Calculated properties

Y2ReTc3 (P6_3/mmc, hexagonal); DFT (r2SCAN); net moment 0.00 μB per atom
KZnAs(0001) surface (P6_3/mmc, hexagonal); r2SCAN+rVV10 (remark: may be polar); surface energy 0.95 J/m²
Ba3In2P4 (C2/c, monoclinic), temperature: 300, mass of: Ba, mass: 40.1; Boltzmann equation in r2SCAN+rVV10, with Ba's mass set to 40.1; mean lattice thermal conductivity at 300 K by the Boltzmann equation in r2SCAN, with one element's mass changed 1.99 W/(m K); lattice thermal conductivity in its best direction at 300 K by the Boltzmann equation in r2SCAN, with one element's mass changed 2.20 W/(m K); lattice thermal conductivity in its worst direction at 300 K by the Boltzmann equation in r2SCAN, with one element's mass changed 1.70 W/(m K); ratio of the best direction's lattice thermal conductivity to the worst's at 300 K by the Boltzmann equation in r2SCAN, with one element's mass changed 1.30; mean lattice thermal conductivity with one isotope of each element at 300 K by the Boltzmann equation in r2SCAN, with one element's mass changed 2.00 W/(m K); mean width of the phonons, as a share of their frequency, at 300 K by the Boltzmann equation in r2SCAN, with one element's mass changed 2.10 %
LiMnPO4 (Pnma); HSE06, on the structure from r2SCAN+U, of the electrons alone, at long wavelengths; birefringence 0.014; refractive index 1.671 [observed: size of the birefringence = 0.014 (lithiophilite, at 589 nm, approximate maximum birefringence), refractive index = 1.673 (at 589 nm, greatest principal value)]
Mg3V2O8 (magnesium orthovanadate) (Cmce, orthorhombic); DFT (r2SCAN); static permittivity 9.0 [observed: static permittivity = 9.1 (orthorhombic, ceramic, microwave frequency, sintered at 1050 C)]
Mn6FeCo5 (Immm), (101) surface; DFT (r2SCAN); work function 4.02 eV
InSb3Te6 (P2_1/m, monoclinic); hybrid DFT (HSE06); calculated band gap 0.46 eV
HfTe3 (hafnium tritelluride) (P2_1/m, monoclinic); r2SCAN+rVV10; density 8.00 g/cm³; energy above competing phases 13 meV/atom; cohesive energy 4.28 eV/atom; states at Fermi level 0.30 per eV per atom
KAu3Ga4 (P4/mmm, tetragonal); G₀W₀@HSE06 with spin-orbit coupling; margin of the class by G0W0 0.27 eV
Hf2MoPd (P4/mmm, tetragonal); DFT (r2SCAN); net moment 0.00 μB per atom
BaAg6O4(010) surface (Pnna, orthorhombic); DFT (r2SCAN); surface energy 0.74 J/m²
beta-molybdenum monoboride(111) surface (Cmcm, orthorhombic); r2SCAN+rVV10; work function 4.83 eV
MoSn2 (P6_222, hexagonal); r2SCAN+rVV10; plasma frequency along a 2.83 eV; plasma frequency along b 2.83 eV; plasma frequency along c 1.52 eV; highest plasma frequency of any direction 2.83 eV
VCoP (Pnma), (013) surface; DFT (r2SCAN); surface energy 2.43 J/m²
SrZrN2 (P4/nmm, tetragonal); DD-r2SCANH with spin-orbit coupling; excess of the least direct gap over the band gap by DD-r2SCANH 0.00 eV
LaSeF (lanthanum fluoride selenide) (P6_3/mmc, hexagonal), temperature: 300; Boltzmann equation in PET-MAD, on a structure that the potential relaxed and DFT didn't; mean lattice thermal conductivity at 300 K by the Boltzmann equation in a learned potential 4.16 W/(m K); lattice thermal conductivity in its best direction at 300 K by the Boltzmann equation in a learned potential 4.38 W/(m K); lattice thermal conductivity in its worst direction at 300 K by the Boltzmann equation in a learned potential 3.74 W/(m K); ratio of the best direction's lattice thermal conductivity to the worst's at 300 K by the Boltzmann equation in a learned potential 1.17; mean lattice thermal conductivity with one isotope of each element at 300 K by the Boltzmann equation in a learned potential 4.24 W/(m K); mean width of the phonons, as a share of their frequency, at 300 K by the Boltzmann equation in a learned potential 1.62 %
Sr3LuIrO6 (R-3c, rhombohedral); DFT (r2SCAN); net moment 0.00 μB per atom
Y3As2Te (I4/mmm, tetragonal); Ziman's formula (on r2SCAN's electron-phonon coupling, with PBEsol's spin-orbit correction); rise of the phonon-limited resistivity with temperature at 300 K in r2SCAN, with any correction for spin-orbit coupling 0.359 % per K
AgBi3O6 (P2/m, monoclinic); r2SCANh; electronic permittivity 6.66; lowest optical vibration at Γ 7 cm⁻¹; highest vibration at Γ, with the longitudinal shift 613 cm⁻¹
Mg2CdSe3 (Cc, monoclinic), temperature: 300; DFT-PBEsol; lattice thermal conductivity in its best direction at 300 K by the Boltzmann equation in PBEsol 5.00 W/(m K); mean lattice thermal conductivity with one isotope of each element at 300 K by the Boltzmann equation in PBEsol 4.75 W/(m K); share of the heat-carrying phonons' scattering that is by four-phonon collisions at 300 K by the Boltzmann equation in PBEsol 17.0 %; free path beyond which half of the heat is carried at 300 K by the Boltzmann equation in PBEsol 116.7 nm; lattice thermal conductivity along a at 300 K by the Boltzmann equation in PBEsol 4.84 W/(m K); lattice thermal conductivity along b at 300 K by the Boltzmann equation in PBEsol 4.35 W/(m K)
CaGd4ON4 (I4/m, tetragonal); DFT (r2SCAN); density 8.10 g/cm³; energy above competing phases 36 meV/atom; cohesive energy 6.05 eV/atom
normal spinel magnesium aluminum oxide, temperature: 300, mass of: Mg, mass: 40.1; Boltzmann equation in the hybrid HSE06, with Mg's mass set to 40.1; mean lattice thermal conductivity at 300 K by the Boltzmann equation in HSE06, with one element's mass changed 33.33 W/(m K); lattice thermal conductivity in its best direction at 300 K by the Boltzmann equation in HSE06, with one element's mass changed 33.33 W/(m K); lattice thermal conductivity in its worst direction at 300 K by the Boltzmann equation in HSE06, with one element's mass changed 33.33 W/(m K); ratio of the best direction's lattice thermal conductivity to the worst's at 300 K by the Boltzmann equation in HSE06, with one element's mass changed 1.00; mean lattice thermal conductivity with one isotope of each element at 300 K by the Boltzmann equation in HSE06, with one element's mass changed 34.16 W/(m K); mean width of the phonons, as a share of their frequency, at 300 K by the Boltzmann equation in HSE06, with one element's mass changed 0.83 %
Na2HfSi2O7 (P-1); hybrid DFT (HSE06); calculated least direct gap 6.48 eV
SiSeS (P21/c); B3LYP, of the electrons alone, at long wavelengths; birefringence 0.487; refractive index 1.625